Simulation summary

| crystal | case | method | remark | C 1s core-level binding energy (CLBE, from the surface's pre-adsorption vacuum level, aligned to one measured peak) [eV] |
|---|---|---|---|---|
| α-cristobalite SiO2(101) with 4.9 single silanols per nm² | C atom (in C4H8O; bonded to 3 H and C) of reacted butanal (turned into C4H9O2 (with OH from the slab, on Si)), coverage 0.61 per nm² | HSE06 ΔSCF on r2SCAN+rVV10 geometries | its lab check passed, but had no case like this; other products may be lower | 290.14 |